Task: estimate the PET-MAD-S 1.6+D3(BJ) (machine-learned potential) result for Zn2NCl (P3m1) (+1% biaxial strain in the (0001) plane).
Answer: energy relative to the unstrained cell 2.167 meV/atom and mean in-plane stress, positive in tension 2.106 GPa

Task: estimate the r²SCAN result for GeRu2Si (P21) (+0.75% axial strain in the [010] direction).
Answer: energy relative to the unstrained cell 0.429 meV/atom and uniaxial stress, positive in tension 1.306 GPa

Task: estimate the revPBE+D3(BJ) result for AlInPSb (Pmm2) (+1% (001) biaxial strain).
Answer: energy relative to the unstrained cell 1.334 meV/atom and mean in-plane stress, positive in tension 0.812 GPa

Q: What does r²SCAN give for MgS (F-43m) ([111] axis strained by +1.5%, remaining dimensions unchanged)?
A: The energy relative to the unstrained cell is 1.393 meV/atom and the uniaxial stress, positive in tension is 1.525 GPa.